Calculated properties

compound; space group; case; functional; remark; result
orthorhombic CuPtPS2; Cmc21; -; r2SCAN meta-GGA; -; "energy above the convex hull 0.0 meV/atom; cohesive energy (E_coh) 4.32 eV atom⁻¹; crystal density 7.08 g/cm^3; formation enthalpy with spin-orbit coupling -0.546 eV atom⁻¹"
orthorhombic Rh2CuB; Cmcm; -; r2SCAN meta-GGA; -; high-energy cut-off of the phonon spectrum 76 meV
LaBiO2Se; P21/m; -; r2SCAN meta-GGA; -; "mean on-site interatomic force constant (IFC) for La 175 N/m; mean on-site interatomic force constant (IFC) for Bi 148 N/m; mean on-site interatomic force constant (IFC) for O 126 N/m; mean on-site interatomic force constant (IFC) for Se 61 N/m"
rhombohedral Rb2Sn2O3; R-3m; holes; HSE06 + SOC; -; "600 K Seebeck coefficient when doped to 1e+18 carriers per cubic centimeter 413 μV K⁻¹; 600 K Seebeck coefficient when doped to 1e+19 carriers per cubic centimeter 223 μV K⁻¹; 600 K Seebeck coefficient when doped to 1e+20 carriers per cubic centimeter 80 μV K⁻¹"
monoclinic Ag2In2GeSe6; Cc; conduction electrons; HSE06 + SOC; -; "900 K Seebeck coefficient when doped to 1e+18 carriers per cubic centimeter -435 μV K⁻¹; 900 K Seebeck coefficient when doped to 1e+19 carriers per cubic centimeter -245 μV K⁻¹; 900 K Seebeck coefficient when doped to 1e+20 carriers per cubic centimeter -99 μV K⁻¹"
monoclinic HfSi2O6; C2/c; -; r2SCAN meta-GGA; -; "root-mean-square displacement of oxygen atoms along a at 298 K 0.082 Å; rms vibrational amplitude of O in the b direction at 298 K 0.096 Å; rms displacement of O along c at 298 K 0.087 Å"
orthorhombic Na2SiO3; Cmc21; holes; r²SCAN + SOC; -; "900 K Seebeck coefficient when doped to 1e+18 carriers per cubic centimeter 862 μV K⁻¹; 900 K Seebeck coefficient when doped to 1e+19 carriers per cubic centimeter 664 μV K⁻¹; 900 K Seebeck coefficient when doped to 1e+20 carriers per cubic centimeter 465 μV K⁻¹; 900 K Seebeck coefficient when doped to 1e+21 carriers per cubic centimeter 266 μV K⁻¹"
tetragonal AlPO4; I-4; -; r2SCAN meta-GGA; -; "elastic constant C11 68.6 GPa; elastic constant C12 -28.7 GPa; elastic constant C13 14.5 GPa; elastic constant C33 66.2 GPa; elastic constant C44 17.7 GPa; elastic constant C66 23.3 GPa"
tetragonal HfPdPtAu; I-4m2; -; PBEsol + SOC; -; "T_c using a Morel–Anderson pseudopotential μ* of 0.10 0.00 K; T_c using a Morel–Anderson pseudopotential μ* of 0.16 0.00 K"
MgZnNiTi3O9; P3; at 300 K; r²SCAN+U; -; "intragranular κ_lat along the a axis (grain size 100 nm) 4.1 W/(m·K); lattice thermal conductivity along the b axis within a single 100 nm grain 4.1 W/(m·K); intragrain lattice thermal conductivity along c for a grain size of 100 nm 3.7 W/(m·K)"
TiCuGe; Pnma; -; r2SCAN meta-GGA; -; "Ti-projected ⟨ω_ph⟩ 210 cm-1; Cu-projected ⟨ω_ph⟩ 168 cm-1; Ge-projected ⟨ω_ph⟩ 195 cm-1"
monoclinic Mg2(AsO4)F; Cc; -; r2SCAN meta-GGA; -; "highest linear electro-optical (Pockels) coefficient 0.66 pm/V; (n³r)_max 2.83 pm/V; highest n³r normalized by the relative permittivity in the field direction 0.41 pm/V"
RbAu3S2; P-3m1; at 300 K; r²SCAN+rVV10; -; "lattice thermal conductivity along the a axis 0.48 W/(m·K); κ_L along b 0.48 W/(m·K); lattice part of the thermal conductivity along c 0.38 W/(m·K)"
orthorhombic ZnInON; Pmc21; holes; r²SCAN + SOC; The undoped crystal's own electrons and holes change the coefficient by 10 μV/K or more up to 10¹⁸ per cm³ at 300 K, up to 10¹⁹ at 600 K and up to 10²⁰ at 900 K, and the second set's often at heavier doping and lower temperature too. Those values, of which some even have their sign reversed, hang on the gap, and on giving electrons and holes the same relaxation time. r2SCAN usually makes a gap too narrow. HSE06 gives these bands a gap of 1.10 eV; "maximum S²σ/τ at 300 K 16 ×10¹⁰ W/(m K² s); maximum S²σ/τ at 600 K 40 ×10¹⁰ W/(m K² s); maximum S²σ/τ at 900 K 66 ×10¹⁰ W/(m K² s)"
LaAu(CO3)2; C2/c; -; r2SCAN meta-GGA; -; "frequency of the strongest IR mode 1327 cm-1; maximum IR mode intensity 3477 km/mol; total infrared intensity 8893 km/mol; wavenumber of the highest-lying longitudinal polar phonon 1635 cm-1"
monoclinic MnIn2Se2S2; C2; temp. 600 K; r²SCAN+rVV10; -; "lattice thermal conductivity along the a axis 2.0 W/(m·K); κ_L along b 2.4 W/(m·K); lattice part of the thermal conductivity along c 2.0 W/(m·K)"
Cu2MoO4; Fd-3m; -; r²SCAN + SOC; The undoped crystal's own electrons and holes change the coefficient by 10 μV/K or more up to 10¹⁸ per cm³ at 600 K and up to 10²⁰ at 900 K, and the second set's often at heavier doping and lower temperature too. Those values, of which some even have their sign reversed, hang on the gap, and on giving electrons and holes the same relaxation time. r2SCAN usually makes a gap too narrow. HSE06 gives these bands a gap of 1.94 eV; "undoped Seebeck coefficient at 600 K -458 μV K⁻¹; undoped Seebeck coefficient at 900 K -351 μV K⁻¹"
tetragonal HfZr2Ni4Sb4; I-42m; -; r²SCAN + SOC; The undoped crystal's own electrons and holes change the coefficient by 10 μV/K or more up to 10¹⁸ per cm³ at 600 K and up to 10¹⁹ at 900 K, and the second set's often at heavier doping and lower temperature too. Those values, of which some even have their sign reversed, hang on the gap, and on giving electrons and holes the same relaxation time. HSE06 gives these bands a gap of 0.82 eV; "intrinsic σ/τ at 600 K 0.0099 ×10¹⁸ per Ω m s; intrinsic σ/τ at 900 K 0.21 ×10¹⁸ per Ω m s"
SrLa2Se4; I-42d; electrons; r²SCAN + SOC; -; "300 K Seebeck coefficient when doped to 1e+18 carriers per cubic centimeter -476 μV K⁻¹; 300 K Seebeck coefficient when doped to 1e+19 carriers per cubic centimeter -287 μV K⁻¹; 300 K Seebeck coefficient when doped to 1e+20 carriers per cubic centimeter -151 μV K⁻¹; 300 K Seebeck coefficient when doped to 1e+21 carriers per cubic centimeter -98 μV K⁻¹"
monoclinic Ca3IrO6; P21/c; -; r²SCAN and PBEsol+U; -; "high-frequency dielectric constant 7.37; ε_ion 13.0; refractive index (RI) 2.72; Δn 0.208; below-bandgap Fresnel reflectance 0.213; clamped-ion polarisability 20.7 Å³ per formula unit"
nickelphosphide (Ni3P); -; -; r2SCAN meta-GGA; -; "mean on-site interatomic force constant (IFC) for Ni 144 N/m; mean on-site interatomic force constant (IFC) for P 221 N/m"
monoclinic La2OS2; P21/c; holes; HSE06 + SOC; -; "maximum S²σ/τ at 300 K 8.4 ×10¹⁰ W/(m K² s); maximum S²σ/τ at 600 K 14 ×10¹⁰ W/(m K² s); maximum S²σ/τ at 900 K 18 ×10¹⁰ W/(m K² s)"
YAgF4; P4/mmm; electrons; r²SCAN + SOC; -; "300 K Seebeck coefficient when doped to 1e+18 carriers per cubic centimeter -423 μV K⁻¹; 300 K Seebeck coefficient when doped to 1e+19 carriers per cubic centimeter -230 μV K⁻¹; 300 K Seebeck coefficient when doped to 1e+20 carriers per cubic centimeter -78 μV K⁻¹"
A15 Nb3Te; -; temp. 600 K; r2SCAN meta-GGA; -; "frequency below which phonons contribute 50% of κ_L 114 cm-1; frequency below which phonons contribute 90% of κ_L 200 cm-1"
triclinic Li4WO5; P-1; conduction electrons; HSE06 + SOC; -; "900 K Seebeck coefficient when doped to 1e+18 carriers per cubic centimeter -815 μV K⁻¹; 900 K Seebeck coefficient when doped to 1e+19 carriers per cubic centimeter -616 μV K⁻¹; 900 K Seebeck coefficient when doped to 1e+20 carriers per cubic centimeter -418 μV K⁻¹; 900 K Seebeck coefficient when doped to 1e+21 carriers per cubic centimeter -218 μV K⁻¹"
orthorhombic SrIn2O4; Pnma; -; r2SCAN meta-GGA; -; "pressure coefficient dω/dp of the highest optical phonon 5.4 cm-1/GPa; Gruneisen parameter of the highest phonon mode 1.31; γ_min for phonon modes with ω ≥ 50 cm-1 0.1; K_0 146 GPa"
monoclinic GeVF5; C2/c; -; r²SCAN+U; -; net spin moment 0.29 μB per atom
monoclinic GaAl7N8; Cm; -; r2SCAN meta-GGA; -; "root-mean-square displacement of Ga along one axis at 0 K 0.034 Å; root-mean-square displacement of Al along one axis at 0 K 0.042 Å; root-mean-square displacement of N along one axis at 0 K 0.048 Å"
AgAu2PS4; I222; -; r2SCAN meta-GGA; signs depend on the cell's orientation; d14 (SHG) 19.9 pm/V
tetragonal InO; I4/mmm; conduction electrons; HSE06 + SOC; -; "maximum S²σ/τ at 300 K 2.0 ×10¹⁰ W/(m K² s); maximum S²σ/τ at 600 K 5.4 ×10¹⁰ W/(m K² s); maximum S²σ/τ at 900 K 9.6 ×10¹⁰ W/(m K² s)"
monoclinic SrBiCuSe3; P21/m; -; HSE06 + SOC; -; "intrinsic S(600 K) along the σ_max axis -257 μV K⁻¹; intrinsic S(900 K) along the σ_max axis -165 μV K⁻¹; zero-doping Seebeck coefficient at 600 K in the second most conductive principal direction -848 μV K⁻¹; zero-doping Seebeck coefficient at 900 K in the second most conductive principal direction -584 μV K⁻¹; zero-doping Seebeck coefficient at 600 K in the third most conductive principal direction -340 μV K⁻¹; zero-doping Seebeck coefficient at 900 K in the third most conductive principal direction -180 μV K⁻¹"
MoSi2-type OsAl2; -; temp. 300 K; r2SCAN meta-GGA; -; "force from third-order IFCs as % of that from second-order IFCs at classical thermal displacements 11; 100 × τ_4ph⁻¹/τ_total⁻¹ for heat-carrying modes 3; wave-like tunneling share of κ_L in percent 0.00"